Computed values

crystal & symmetry & system & method & remark & result \\
\hline
O3≡Ge• dangling bond near the GeO$_2$/Ge(001) interface & - & 3.7 Å into the amorphous GeO2 from interface 2, total charge 0, reaction: Ge-H + H′2 → Ge-H′ + HH′ & r2SCAN + harmonic transition-state theory & one path at one site in one model; the products have a lower arrangement; only H's modes are counted; no tunnelling; not checked against measurements & kinetic isotope effect on the reverse rate, hydrogen over deuterium (at 125 °C) 2.4; kinetic isotope effect on the reverse rate, hydrogen over deuterium (at 400 °C) 2.2 \\
the reaction CH2C* → CHC* + H* on Ir(111) precovered with 7.8 O per nm² & - & 1.03 nm² cell & RPBE//rev-vdW-DF2 & not checked against measurements & reaction energy (each species adsorbed separately) 1.37 eV \\
the reaction Mo(N(CH3)2)4(g) + 4 H2(g) → Mo(s) + 2 N2(g) + 8 CH4(g) & - & - & rev-vdW-DF2 & this method missed its lab check, putting depositions too far uphill & electronic reaction energy -5.83 eV; reaction free energy with each gas at 1 bar (200 °C) -9.29 eV; reaction free energy with each gas at 1 bar (300 °C) -10.02 eV; reaction free energy with each gas at 1 bar (400 °C) -10.74 eV \\
the reaction HCN* → CN* + H* on Hf/N-terminated HfN(100) & - & - & optB88-vdW//rev-vdW-DF2 & not checked against measurements; the program warned about an electronic state & reaction energy (each species adsorbed separately) -0.48 eV \\
intermediate in the aqueous cleavage of the Si-H bond of SiH(GeH3)F-H (a cluster model of SiGe) by water & - & 3 further explicit waters, in pure water, associative path; at this point: adduct & B3LYP-D4/C-PCM & - & Si-H distance (bond to the leaving group) 1.490 Å; Si-O distance (new bond) 1.866 Å; angle between the new bond and the bond to the leaving group 91 degrees \\
pristine (0001) facet of β-phase Si$_3$N$_4$ & - & surface Si atom (bonded to 3 N, and to Cl of the adsorbate; 0.3 Å below the adsorbate-free surface's top heavy atom) beside intact adsorbed SiMe3Cl, coverage 0.67 per nm² & r2SCAN+rVV10 & the surface is metastable, as it has a lower form; at best metastable, as a reacted form is lower & shortest bond length Si-N 1.61 Å; longest bond length Si-N 1.78 Å; bond length Si-Cl (to the adsorbate) 2.25 Å \\
pristine CoSi$_2$(111) terminated by a complete Si–Co–Si triple layer & - & O atom (bonded to Mo, and to Si and Co of the surface; one of 2 alike) of intact adsorbed MoO2Cl2, coverage 0.91 per nm² & RPBE ΔSCF on r2SCAN+rVV10 geometries & its lab check passed, but had no case like this; partly dissociated, with a bond stretched by over 18% & core-level O 1s binding energy (from the Fermi level, calibrated to one measured line) 530.37 eV \\
Mg grown pseudomorphically on Zr(0001) & - & 1 monolayer & r2SCAN+rVV10 & the slab's magnetism may be an artefact & work function 4.17 eV; shortest distance from the first layer to substrate Zr 3.23 Å; magnitude of the top layer's Hirshfeld spin moment per atom 0.00 μB \\
model 2 of the SiO$_2$/Si(001) interface & - & Si atom (bonded to 1 H at 1.55 Å, 1 O at 1.73 Å and 3 Si at 2.40 to 2.52 Å; bonded to the added H; 2.0 Å into the Si from the interface) at interstitial H (charge -1; 2.5 Å into the Si from the interface) in a stack & PBEsol ΔSCF on HSE06 geometries & atoms' shifts narrowly missed their lab check; one small model of the interface; the frozen core made Si's shifts 12% too large in test molecules & core-level Si 2p binding-energy shift (relative to the mean line inside the Si without the defect) 0.29 eV; initial-state part of the Si 2p shift (relative to the mean line inside the Si without the defect) 0.07 eV; final-state (screening) part of the Si 2p shift (relative to the mean line inside the Si without the defect) 0.22 eV \\
Al in place of one Ti atom 4.2 Å below the Al-terminated γ-TiAl(110) surface & - & indices of the four-atom cell & rev-vdW-DF2 & this method missed its lab check on pure metals & substitution energy (Al taken from solid Al, Ti returned to solid Ti) 0.11 eV \\
SiOCH, modeled as methylated amorphous SiO$_2$ with 2.8 Si-CH$_3$ and 1.4 OH per nm² & - & reaction O-H* + Ru(PhEt)(Et-chd) → O-Ru(PhEt)(Et-chd·H)* (Ru(PhEt)(Et-chd) = (1-ethyl-1,4-cyclohexadiene)(ethylbenzene)ruthenium) at a full inhibitor layer of (dimethylamino)trimethylsilane (bound by SiMe3(NMe2) + H* → SiC3H9* + C2H7N; 0.7 per nm²), 1.45 nm² cell, gas at 10 Pa & transition-state theory on ωB97M-V//r2SCAN+rVV10 & not checked against measurements; a spectator ligand has slipped on or left its metal; crowded by its periodic images; one patch of a glass that a learned potential made; the slab may have a lower form; with estimated vibrations & Arrhenius activation energy of the reaction from the adsorbed state (250 °C) 2.39 eV; log10 of the rate constant of the reaction from the adsorbed state in s⁻¹ (250 °C) -10.3; log10 of the forward rate per site in s⁻¹, ignoring the reverse reaction (250 °C) -17.7 \\
removal of NH$_2$ from gaseous SiF$_2$(NH$_2$)$_2$ to leave SiF$_2$(NH$_2$) & - & - & PBE0-D3(BJ)//ωB97X-D3(BJ) & not checked against measurements & bond dissociation energy at 0 K 4.83 eV \\
unsupported (010) nanosheet comprising 3 cationic layers of orthorhombic Pca21-ZrO$_2$ & - & polar axis c, bare & HSE06 on r2SCAN+rVV10 geometries & not checked against measurements & energy of the crystal that it was cut from relative to the bulk monoclinic (P21/c) phase 62.7 meV per cation \\
α-Al$_2$O$_3$ & R-3c & C at an interstitial site (C$_{\mathrm{i}}$), charge +1, spin 1/2, about C1 symmetry, nucleus: O with 4 Al at 1.86 to 1.91 Å, 2.36 Å from the atom with the most spin & HSE06 & this charge is never the stable one & isotropic ¹⁷O hyperfine coupling a -13.6 MHz; axial ¹⁷O hyperfine coupling b (A∥ = a + 2b) -3.65 MHz; net spin on the atom (in its Voronoi cell) 0.020 electrons; net s spin on the atom (in its PAW sphere) 0.002 electrons; net p spin on the atom (in its PAW sphere) 0.014 electrons \\
a-InGaZnO$_4$ & - & In atom (bonded to 6 O; 3.82 Å from the defect) at an O vacancy holding two H (charge 0; as two H on metals; the missing O was bonded to 1 In, 1 Ga and 1 Zn; nearest metals Ga at 1.9 Å, Zn at 2.3 Å, In at 2.5 Å, Ga at 2.8 Å and Ga at 3.1 Å) & LAK on r2SCAN geometries & such values missed their lab check, which had only other elements; a learned potential made the glass; includes a lasting rearrangement of the glass & quadrupole coupling C_Q of ¹¹⁵In -116 MHz \\
InNi$_2$La & Pmma & r2SCAN structure, axes b < a < c & r2SCAN with spin–orbit coupling & - & mean Fermi velocity 4.51 ×10⁵ m/s \\